DFT results

Mg2CdHgTe4 (P3m1) by DFT-PBEsol -> elastic Debye temperature θ$_{D}$ 157.1 K
TaW$_{4}$Ir$_{5}$ (P4/mmm, No. 123), (110) face, 3.9 Å thick by optB88-vdW (remark: doubtful: it includes the strain energy of another functional's geometry) -> surface energy 3.41 J/m^2